orthorhombic BaCaTi2O6 (space group Pmm2, no. 25) (+2.4% biaxial strain in the (100) plane) was studied in PBEsol, where its calculated band gap equals 2.40 eV.
Within HSE06, monoclinic Ge6S3Se2Te (space group Cm, no. 8) is found to have a calculated band gap of 0.39 eV.
C10H12Cl2AgN4O2 (space group P-1) (at 3 GPa) was studied in r2SCAN+D3(BJ), where its calculated band gap equals 0.00 eV.
Ba3Nb2SnO9 (space group P-3m1) (+2% biaxial strain in the (10-10) plane, other dimensions held) was studied in LDA, where its calculated band gap equals 0.00 eV.
monoclinic Ti5Ir (space group C2/m, no. 12) was studied in vdW-DF, where its calculated band gap equals 0.00 eV.
Within vdW-DF-C09, monoclinic Ba2SnO2S2 (space group P2_1/m, no. 11) is found to have a calculated band gap of 2.25 eV.
Within HSE06, rhombohedral YCo2NiGa4 (space group R-3m, no. 166) (-0.5% uniaxial strain along [0001]) is found to have a calculated band gap of 0.00 eV.
CaLaSe2 (space group P4/mmm) (+1.5% biaxial strain in the (001) plane, other dimensions held) was studied in HSEsol+SOC, where its calculated band gap equals 0.00 eV.
Within RS-DDH, trigonal ordered CdSe0.5Te0.5 (space group P3m1, no. 156) is found to have a calculated band gap of 1.09 eV.
Within HSE06, monoclinic ScInTa2O8 (space group P2, no. 3) is found to have a calculated band gap of 5.26 eV.
Within HSE06, Hg2BeSeTe2 (space group P3m1) is found to have a calculated band gap of 0.46 eV.
tetragonal Mg4CuO5 (space group I4/m, no. 87) was studied in BEEF-vdW, where its calculated band gap equals 0.00 eV.
Within HSE06, CrNb4 (space group C2/m) is found to have a calculated band gap of 0.00 eV.
triclinic C12H12Cl12 (space group P-1, no. 2) was studied in DSH, where its calculated band gap equals 8.15 eV.
In experiments on unstrained SiSe2 (phase not stated), the band gap is 2.4 eV. Within LDA (VWN), trigonal SiSe2 (space group P-3m1, no. 164) (+2.25% biaxial strain in the (0001) plane) is found to have a calculated band gap of 0.47 eV.
Within r2SCAN, orthorhombic CuAsS (space group Pbcn, no. 60) is found to have a calculated band gap of 0.32 eV.
Experiment gives unstrained Bi2Se3 (tetradymite, R-3m) a band gap of 0.27 eV (298 K). Within M06-HF, orthorhombic Bi2Se3 (-0.75% biaxial strain in the (001) plane) is found to have a calculated band gap of 5.99 eV.
FeIr6Cu (space group P4/mmm) was studied in SOGGA, where its calculated band gap equals 0.00 eV.
Cu3AsTe4 (space group Pmn21) (-0.75% biaxial strain in the (001) plane) was studied in HSE06, where its calculated band gap equals 0.00 eV.
monoclinic Ni5AgCu4Sn2 (space group Cm, no. 8) was studied in HSE06, where its calculated band gap equals 0.00 eV.
monoclinic NiPtTe10 (space group C2/m, no. 12) (-2% biaxial strain in the (001) plane) was studied in HISS, where its calculated band gap equals 0.00 eV.
rhombohedral Hg2Cd3S4Te (space group R3m, no. 160) (+2.25% biaxial strain in the (10-10) plane) was studied in SOGGA, where its calculated band gap equals 0.00 eV.
hexagonal CrMoB4 (space group P6/mmm, no. 191) was studied in HSEsol, where its calculated band gap equals 0.00 eV.
Within PBEsol, rhombohedral PtCo3Ni (space group R3m, no. 160) is found to have a calculated band gap of 0.00 eV.